film of Lu2Sn2O7 (110) (Fd-3m) on Sr2SnS4 (100) (Ama2) by r2SCAN+rVV10 with HSE06 band edges -> VBO (Lu2Sn2O7 − Sr2SnS4) -1.90 eV, CBO (Lu2Sn2O7 − Sr2SnS4) -1.04 eV
film of RbLaS2 (10-14) (R-3m) on Cu2O (110) (Pn-3m) by r2SCAN+rVV10 with HSE06 band edges -> VBO (RbLaS2 − Cu2O) -0.798 eV, CBO (RbLaS2 − Cu2O) 0.678 eV
film of FeP2 (101) (Pnnm) on SrTiO3 (100) (Pm-3m) by r2SCAN+rVV10 with HSE06 band edges -> VBO (FeP2 − SrTiO3) 2.02 eV, CBO (FeP2 − SrTiO3) 0.294 eV
film of KCl (100) (Fm-3m) on BAsO4 (100) (I-4) by r2SCAN+rVV10 with HSE06 band edges -> VBO (KCl − BAsO4) 3.96 eV, CBO (KCl − BAsO4) 3.81 eV
film of Sb2S3 (100) (Pnma) on WO3 (001) (P4/nmm) by r2SCAN+rVV10 with HSE06 band edges -> VBO (Sb2S3 − WO3) 1.61 eV, CBO (Sb2S3 − WO3) 1.73 eV
film of SrNiF6 (11-20) (R-3m) on CrN (100) (Fm-3m) by r2SCAN+rVV10 with HSE06 band edges -> VBO (SrNiF6 − CrN) -2.39 eV, CBO (SrNiF6 − CrN) -0.172 eV
film of Bi2Te3 (0001) (R-3m) on TeO2 (110) (P4_12_12) by r2SCAN+rVV10 with HSE06 band edges -> VBO (Bi2Te3 − TeO2) 0.552 eV, CBO (Bi2Te3 − TeO2) -3.31 eV
film of Bi2Al4O9 (010) (Pbam) on TiS3 (10-1) (P2_1/m), lattice match 2 by r2SCAN+rVV10 with HSE06 band edges -> VBO (Bi2Al4O9 − TiS3) -0.928 eV, CBO (Bi2Al4O9 − TiS3) 1.85 eV
film of DyNiSb (100) (F-43m) on Sr2TiO4 (001) (I4/mmm) by r2SCAN+rVV10 with HSE06 band edges (remark: 4f levels left out) -> VBO (DyNiSb − Sr2TiO4) 3.18 eV, CBO (DyNiSb − Sr2TiO4) 0.0741 eV
film of LiCoO2 (0001) (R-3m) on CuGaSe2 (103) (I-42d) by r2SCAN+rVV10 with HSE06 band edges -> VBO (LiCoO2 − CuGaSe2) -1.26 eV, CBO (LiCoO2 − CuGaSe2) 1.63 eV
R-3c Ga2O3(01-12) on P21/m ZrSe3(001) by r2SCAN+rVV10 with HSE06 band edges -> VBO (Ga2O3 − ZrSe3) -1.80 eV, CBO (Ga2O3 − ZrSe3) 1.88 eV
film of TeO2 (101) (P4_12_12) on B (10-11) (R-3m) by r2SCAN+rVV10 with HSE06 band edges -> VBO (TeO2 − B) -2.96 eV, CBO (TeO2 − B) -0.886 eV
film of Si (100) (Fd-3m) on ZrO2 (001) (P4_2/nmc), lattice match 2 by r2SCAN+rVV10 with HSE06 band edges -> VBO (Si − ZrO2) 4.12 eV, CBO (Si − ZrO2) -0.453 eV [observed: the interface of Si with ZrO2: valence band offset = 2.95 eV (in size, XPS), conduction band offset = 2 eV (ZrO2's edge is the higher, film, about 1.2 nm SiO2 layer at interface, electron photoinjection)]
film of FeSi2 (201) (Cmce) on TiO2 (100) (P4_2/mnm) by r2SCAN+rVV10 with HSE06 band edges -> VBO (FeSi2 − TiO2) 2.73 eV, CBO (FeSi2 − TiO2) 0.982 eV
film of Ba2ZrO4 (110) (I4/mmm) on K2PdCl4 (100) (P4/mmm) by r2SCAN+rVV10 with HSE06 band edges -> VBO (Ba2ZrO4 − K2PdCl4) 1.23 eV, CBO (Ba2ZrO4 − K2PdCl4) 2.79 eV
Fm-3m SrS(100) on Fd-3m Si(100), fit 3 by r2SCAN+rVV10 with HSE06 band edges -> VBO (SrS − Si) -1.71 eV, CBO (SrS − Si) 0.594 eV
film of TiS3 (001) (P2_1/m) on Zn2SnO4 (010) (Imma) [spinel (110)] by r2SCAN+rVV10 with HSE06 band edges -> VBO (TiS3 − Zn2SnO4) 0.381 eV, CBO (TiS3 − Zn2SnO4) -1.35 eV
film of BiNbO4 (010) (Pnna) on Si3N4 (10-10) (P31c) by r2SCAN+rVV10 with HSE06 band edges -> VBO (BiNbO4 − Si3N4) -1.03 eV, CBO (BiNbO4 − Si3N4) -3.04 eV
film of CdZnTe2 (112) (P-4m2) [zincblende (110)] on Cu2SiS3 (010) (Cc), lattice match 2 by r2SCAN+rVV10 with HSE06 band edges -> VBO (CdZnTe2 − Cu2SiS3) 0.359 eV, CBO (CdZnTe2 − Cu2SiS3) -0.618 eV
Fd-3m Si(100) on Pnma Sb2S3(100) by r2SCAN+rVV10 with HSE06 band edges -> VBO (Si − Sb2S3) 0.773 eV, CBO (Si − Sb2S3) 0.104 eV
film of CdTe (111)B (F-43m) on BaTe3 (101) (P-42_1m), lattice match 3 by r2SCAN+rVV10 with HSE06 band edges -> VBO (CdTe − BaTe3) 0.443 eV, CBO (CdTe − BaTe3) 0.352 eV
film of CoF2 (110) (P4_2/mnm) on MnF2 (110) (P4_2/mnm) by r2SCAN+rVV10 with HSE06 band edges -> VBO (CoF2 − MnF2) 0.0467 eV, CBO (CoF2 − MnF2) 0.197 eV
film of Ga2AsP (100) (P-4m2) [zincblende (110)] on GaAs (110) (F-43m) by r2SCAN+rVV10 with HSE06 band edges -> VBO (Ga2AsP − GaAs) -0.223 eV, CBO (Ga2AsP − GaAs) 0.231 eV
film of BaTiO3 (010) (Amm2) on RbAu (110) (Pm-3m) by r2SCAN+rVV10 with HSE06 band edges -> VBO (BaTiO3 − RbAu) -2.97 eV, CBO (BaTiO3 − RbAu) 0.363 eV